cyclo[C(CH2CH3)CCHCHCH] adsorbed on Ru(10-15) / rev-vdW-DF2 / Bader net charge Q$_{ads}$: -0.71 e / ΔΦ$_{ads}$ at an area of 1.35 nm² per adsorbate: -0.59 eV / largest harmonic frequency of the adsorbed species: 3042 cm-1
Al(CH$_3$)$_3$ on the (110) surface of molybdenum precovered with 5.3 bromine atoms per nm², lateral cell area: 1.12 nm² / rev-vdW-DF2 (remark: the layer rearranges into a higher form than its reference, and a lower one may exist; an adsorbed state may be short-lived) / Bader net charge Q$_{ads}$: -0.03 e / change in surface work function after adsorption: -0.14 eV / largest harmonic frequency of the adsorbed species: 3018 cm-1